DFT results

| Formula | System | Functional | Remark | Result |
|---|---|---|---|---|
| a free-standing (110) film of 6 cation layers cut from tetragonal (P42/nmc) ZrO2 | indexed on a 3.6 × 3.6 × 5.2 Å cell, with 1 × (O added as a peroxide) on each face per 26 Å² cell | r²SCAN+rVV10 | not checked against measurements; it may have no barrier to the lower form; only metastable | ECN of cation layer 1 from each surface, averaged over the two sides 5.9; ECN of cation layer 2 from each surface, averaged over the two sides 6.7; ECN of cation layer 3 from each surface, averaged over the two sides 6.5 |
| free-standing HfO2 slab (parent phase: monoclinic P21/c, orientation: (100), cation layers: 2) | adsorbate-free | r²SCAN+rVV10 | not checked against measurements | ECN of cation layer 1 from each surface, averaged over the two sides 5.2 |